Simulation summary

Task: estimate the ωB97X-D3(BJ) result for an intermediate of the gas-phase ligand exchange MnCp2 + Al(CH3)3 → Mn(CH3)Cp + Al(CH3)2Cp (sextet, with both the old and the new bonds).
Answer: Mn–Al bond length (additional bond between the reactants) 2.63 angstrom, bond order (Mayer) of the additional Mn···Al bonding interaction between the reactants 0.18, Mn–C bond length (additional bond between the reactants) 2.58 angstrom, bond order (Mayer) of the additional Mn···C bonding interaction between the reactants 0.26, overall charge on the first reactant's atoms by Hirshfeld (stockholder) partitioning 0.06 e and net spin population on the first reactant fragment 4.81

Task: estimate the r2SCAN with semicore states result for an In atom (bonded to 5 O at 2.11 to 2.30 Å) in amorphous In-Zn oxide (In:Zn = 2:1) (defect-free, quenched sample 4) (remark: such values missed their lab check, which had only other elements; a learned potential made the glass; the sign means little, as η is near 1).
Answer: ¹¹⁵In C_Q 268 MHz

Task: estimate the PBEsol on rescaled r2SCAN geometries result for a free-standing 1.94 nm diameter [110] nanowire of CoSi2 in Fm-3m (89 atoms per repeat, as Co30Si59).
Answer: density of states at the Fermi level 0.516 states/(eV atom)

Task: estimate the PBE0-D3(BJ)//ωB97X-D3(BJ) result for the post-reactive complex for RhF$_6$ + In(CH$_3$)$_3$ → Rh(CH$_3$)F$_5$ + In(CH$_3$)$_2$F (ligand exchange, gas phase) (quartet state) (remark: not checked against measurements).
Answer: H − H(separated reactants) at 298 K -457.9 kJ mol⁻¹

Q: What does RPBE//rev-vdW-DF2 give for the reaction Ru(C2H5)Cp(CO)2* → Ru(cyclo[CCHCHCHCH])(C2H5)(CO)2* + H* on Ru(10-15) precovered with 8.9 CO per nm² (in-plane cell area 1.69 nm²) (remark: the barrier may be far too high, as the path may not begin at the reactant's lowest pose; it binds differently on the clean surface)?
A: The E$_{TS}$(covered) − E$_{TS}$(clean), both relative to the gas phase is 3.55 eV.

Q: What does r2SCAN give for an O atom (bonded to 3 Ga; 2.94 Å from the defect) at interstitial H (charge -1; as a hydroxyl; nearest metals Ga at 2.4 Å, Ga at 2.5 Å, Ga at 2.7 Å, Ga at 2.9 Å and Ga at 3.2 Å) in glassy Ga$_2$O$_3$ (remark: such values missed their lab check; a learned potential made the glass; metals trap two of the electrons; includes a lasting rearrangement of the glass)?
A: The oxygen-17 quadrupolar coupling C_Q is 6.18 MHz and the asymmetry parameter η of the electric field gradient tensor is 0.15.

Q: What does HSE06 on r2SCAN geometries give for substitutional Se on the N site at a mixed-type threading dislocation with b = a + c in AlN (aluminum nitride) in P6$_3$mc (b = 1/3⟨11-23⟩, line direction [0001], slip plane (1$\bar{1}$00), lowest-energy core found, one defect every 10.0 Å along the line) (remark: the same calculation in r2SCAN missed its lab check in Si; the core shifts or is rebuilt, so it depends on the defects' spacing; may not be converged with the cell's size)?
A: The E$_b$ to the dislocation (E$_b$ > 0 attractive), E$_F$ at midgap, q$_{core}$ = 0, q$_{bulk}$ = +1 is 3.29 eV, the binding energy to the dislocation in charge state +1 (positive = attractive) is 3.10 eV and the binding energy to the dislocation in charge state 0 (positive = attractive) is 5.72 eV.

Q: What does r2SCAN+rVV10 give for the band of the O-H stretch of weakly hydrogen-bonded OH bonded to Si (2 modes per cell) at the reacting site before the step O-SiMe3* + [AlMe2(OiPr)]2 → O-Al2Me3(OiPr)2* + SiMe4 (earlier: SiMe3(NMe2) binds at O-H and loses NMe2 as HNMe2) on alpha-cristobalite SiO$_2$ (101) surface carrying 4.9 × 10¹⁴ single silanols/cm² (in-plane cell area of 1.6 nm²) (remark: such values missed their lab check in r2SCAN+rVV10)?
A: The ω$_{harm}$ (intensity-weighted mean) is 3749 1/cm and the harmonic wavenumber with deuterium substituted for hydrogen is 2731 1/cm.